Calculated properties

| crystal | space group | theory | result |
|---|---|---|---|
| ZnCdHg2SeS2Te | Pm | PET-OMat-S (machine-learned potential) | energy of formation -0.4 eV/atom |
| ScPd2Zn3 | P4mm | MACE-MPA-0 (machine-learned potential) | volume 16 Å³/atom |
| Ti3O | R-3c | r2SCAN | density 4.877 g/cm³; mean distance to the nearest neighbour 2.065 Å; lattice constant a 5.132 Å; lattice constant c 14.29 Å; mean distance from Ti to its 2 nearest neighbours 2.065 Å |
| LaZn$_3$Si | P4mm | PBEsol | elastic constant C33 151.6 GPa; elastic constant C44 74.37 GPa; Drude plasma energy (mean over directions) 4.179 eV; Drude plasma energy (in the basal plane) 4.146 eV; Drude plasma energy (along c) 4.245 eV; resistivity times mean free path, ρλ (mean over directions) 18.46 10⁻¹⁶ Ω m² |